Within LAK on r2SCAN geometries, a Zn atom (with a share of the trapped electrons; neighbours O at 1.92, 2.09 and 2.11 Å; nearest metal Ga at 2.44 Å; 1.77 Å from the defect) at an O vacancy (charge 0; the missing O was bonded to 1 Ga and 2 Zn; nearest metals Ga at 1.4 Å, Zn at 1.8 Å, Zn at 1.9 Å, Ga at 2.9 Å and Ga at 3.0 Å) in a-InGaZnO4 model prepared by cooling at 3 K/ps (remark: such values missed their lab check; a learned potential made the glass) is found to have a quadrupole coupling C_Q of ⁶⁷Zn of -17.3 MHz and a field-gradient asymmetry η of 0.35.